bilayer with SnS₂ on top of WSi₂N₄ by r2SCAN+rVV10 → binding energy 16.2 meV/Å², spacing 3.34 Å, interface dipole 0.100 eV
Mg₀.₃₇₅Zn₀.₆₂₅O/Mg₀.₀₆₂₅Zn₀.₉₃₇₅O interface (substrate: Mg₀.₀₆₂₅Zn₀.₉₃₇₅O(0001)) by HSE06 + SOC → electron barrier from the first layer into the second -0.460 eV, calculated first layer's gap 3.34 eV, calculated second layer's gap 2.61 eV
rhombohedral CsICl₂(011̄2) with a hexagonal NbSi₂(0001) overlayer by r2SCAN+rVV10 (remark: this method failed a lab check: work of separation) → work of separation 1.26 J/m²
monoclinic InGa₃N₄(010) [wurtzite (11-20)] with a rhombohedral CaSnF₆(011̄2) overlayer by r2SCAN+rVV10 → work of separation 1.60 J/m², shortest distance across 1.94 Å, interface dipole 0.354 eV
I41/a CaMoO4(112) on P63mc CdSe(10-10), fit 2 by r2SCAN+rVV10 with HSE06 band edges → valence offset (film less substrate) -2.61 eV, conduction offset (film less substrate) 0.750 eV
I-43d Bi4Si3O12(100) on R-3m BaNiF6(10-10) by r2SCAN+rVV10 with HSE06 band edges → valence offset (film less substrate) 2.99 eV, conduction offset (film less substrate) 3.85 eV
cubic ZnTe(110) with a cubic Fe(110) overlayer by r2SCAN+rVV10 (remark: this method failed a lab check: work of separation) → work of separation 1.75 J/m²
Al on InGaP2(110) by r2SCAN with HSE06 band edges (remark: this method failed a lab check: a barrier's change between two contacts on one III–V crystal; this method failed a lab check: a barrier's change between two nitrides or other such compounds on Si or Ge) → electron barrier 0.832 eV, hole barrier 0.901 eV
Pmn21 WTe2(001) on P4/nmm PrOBr(001) by r2SCAN+rVV10 → shortest distance across 3.66 Å, interface dipole 0.0157 eV
orthorhombic TiSi(001) with a hexagonal Pd₂Ge(101̄0) overlayer by r2SCAN+rVV10 → work of separation 3.74 J/m², shortest distance across 2.34 Å, contact potential 0.639 eV
cubic PrH₂(111) with a cubic CoAl(111) overlayer by r2SCAN+rVV10 → work of separation 3.55 J/m², shortest distance across 1.56 Å, contact potential 1.61 eV
zircon O₄ScV by DFT-r2SCAN → shear modulus 47 GPa, Young's modulus 129 GPa
Fm-3m KI(110) on P63/mmc WSe2(0001), fit 2 by r2SCAN+rVV10 → work of separation 0.206 J/m², shortest distance across 3.50 Å, interface dipole -0.0621 eV
rhombohedral CaSnO₃(101̄4) with a cubic Ta(110) overlayer by r2SCAN+rVV10 (remark: this method failed a lab check: work of separation) → work of separation 3.15 J/m²
ZrSSe on PdSe2 by HSE06 with r2SCAN's spin-orbit shift → calculated lower sheet's gap 2.25 eV, calculated upper sheet's gap 1.38 eV
cubic GaAs(110) with a cubic La₂O₃(110) overlayer by r2SCAN+rVV10 → work of separation 1.34 J/m², shortest distance across 1.90 Å, interface dipole -2.96 eV
cubic YP(100)/cubic InP(110) by r2SCAN+rVV10 with HSE06 band edges (remark: this method failed a lab check: a barrier's change between two metals on one substrate) → electron barrier 0.814 eV, hole barrier 0.567 eV
Ga(010)/rock salt-type KCl(001) by r2SCAN+rVV10 (remark: this method failed a lab check: a work of adhesion's change between two substrates) → work of separation 0.200 J/m², work of adhesion (at most twice the metal's surface energy) 0.204 J/m², contact angle 148 degrees
orthorhombic Sr₂GeSe₄(100) with a cubic RuAl(110) overlayer, coincidence cell 2 by r2SCAN+rVV10 → shortest distance across 2.36 Å, interface dipole 1.21 eV
beta-MoGe2 in I4/mmm by DFT-r2SCAN → formation energy -0.1 eV/atom
rhombohedral Sb₂Te₂Se(0001) with a cubic Ta(110) overlayer by r2SCAN+rVV10 (remark: this method failed a lab check: work of separation) → work of separation 2.14 J/m²
Al₀.₀₆₂₅Ga₀.₉₃₇₅As/GaAs interface (substrate: GaAs(110)) by HSE06 + SOC → electron barrier from the first layer into the second -0.0348 eV, hole barrier from the first layer into the second -0.0380 eV, calculated first layer's gap 1.38 eV, calculated second layer's gap 1.30 eV
monoclinic BiVO₄(010) with a cubic Lu₂Ti₂O₇(100) overlayer by r2SCAN+rVV10 → work of separation 1.13 J/m², shortest distance across 2.09 Å, interface dipole -0.235 eV
hexagonal ScAl₃C₃(0001) with a monoclinic Ni₃Sn₄(201̄) overlayer by r2SCAN+rVV10 (remark: this method failed a lab check: work of separation) → work of separation 1.77 J/m²